DFT results

Calculations on the zirconium hafnium nickel silicide ZrHfNiSi₃ [Amm2, #38] with r2SCAN+rVV10 (remark: doubtful: it includes the strain energy of another functional's geometry) yield a ΔHf of -0.5 eV atom⁻¹.

With SevenNet-l3i5 (machine-learned potential), we obtain for Co3RhSi8 [P422] a ΔHf of -0.4 eV atom⁻¹.

Calculations on the Hf-Au-Al compound HfAu₅Al₄ [P4/mmm, #123] with DFT-PBEsol yield a ΔHf of -0.4 eV atom⁻¹.

Calculations on PtNi4Al5 [P4/mmm] with DFT (LDA) yield a ΔHf of -0.8 eV atom⁻¹.

With PBEsol+D3(BJ), we obtain for ordered In₀.₈Al₀.₂As₀.₂Sb₀.₈ [R3m, #160] (remark: doubtful: it includes the strain energy of another functional's geometry) a ΔHf of 0.0 eV atom⁻¹.

Calculations on the cesium thallium indium oxide Cs₃Tl₂InO₆ [C2/m, #12] with DFT (LDA) (remark: doubtful: it includes the strain energy of another functional's geometry) yield a ΔHf of -1.4 eV atom⁻¹.

With RPA@r2SCAN, we obtain for NbRuIrCo [Pmmm] a ΔHf of -0.3 eV atom⁻¹.

Calculations on TiVSi₂C₄ [P3m1, #156] with DFT-PBEsol yield a ΔHf of -0.1 eV atom⁻¹.

With r2SCAN+rVV10, we obtain for the Ba-Rh-Zn compound Ba₂Rh₂Zn [R-3m, #166] a ΔHf of -0.3 eV atom⁻¹.

With DFT-HSE06, we obtain for GeVAsO6 [P312] a ΔHf of -1.5 eV atom⁻¹.

Calculations on the radium strontium selenide RaSrSe₂ [R-3m, #166] with SOGGA yield a ΔHf of -1.9 eV atom⁻¹.

With DFT-HSE06, we obtain for the indium gallium aluminum arsenide InGaAlAs₃ [Cc, #9] a ΔHf of -0.5 eV atom⁻¹.

Calculations on the lead lanthanum tin oxide PbLa₂SnO₆ [R3, #146] with SCAN+rVV10 yield a ΔHf of -2.7 eV atom⁻¹.

With r2SCAN+rVV10, we obtain for the Cr-Pt-Ni-Pd compound Cr₂Pt₄NiPd [I4/mmm, #139] a ΔHf of -0.3 eV atom⁻¹.

Calculations on the Ti-Ru-Cu compound TiRuCu₄ [F-43m, #216] with DFT-HSE06 yield a ΔHf of 0.0 eV atom⁻¹.

Calculations on Bi₃ScSe₂Te₄ [Pm, #6] with SevenNet-0+D3(BJ) (machine-learned potential) yield a ΔHf of -0.6 eV atom⁻¹.

Calculations on the Mn-Cu compound MnCu₈ [I4/mmm, #139] with DFT-HSE06 (remark: not the ground state) yield a ΔHf of 0.0 eV atom⁻¹.

With LAK, we obtain for the lithium vanadium oxide Li₃VO₄ [P-43m, #215] a ΔHf of -2.6 eV atom⁻¹.

With WC, we obtain for the indium gallium aluminum antimonide In₃Ga₂AlSb₆ [C222, #21] a ΔHf of -0.1 eV atom⁻¹.

With DFT-r2SCAN, we obtain for ordered BaZr₀.₅Ti₀.₅S₃ [Fm-3m, #225] a ΔHf of -2.0 eV atom⁻¹.

Calculations on ordered Ge₀.₈Sn₀.₂Te [Immm, #71] with DFT-PBEsol yield a ΔHf of -0.1 eV atom⁻¹.

With MS-PBEl, we obtain for Ag2CuAl [Imm2] (remark: doubtful: it includes the strain energy of another functional's geometry) a ΔHf of -0.1 eV atom⁻¹.

With DFT-r2SCAN, we obtain for the scandium iridium rhodium boride ScIr₂RhB₂ [Cmmm, #65] a ΔHf of -0.7 eV atom⁻¹.

With DFT-r2SCAN, we obtain for the Ca-Cu-Ag-Zn compound CaCu₂AgZn₂ [P-3m1, #164] a ΔHf of -0.1 eV atom⁻¹.